r²SCAN+U run on Ba₃WO₆ [No. 88], temperature: 200 finished: lattice thermal conductivity along c at 200 K by the Boltzmann equation in r2SCAN+U = 0.86 W/(m K)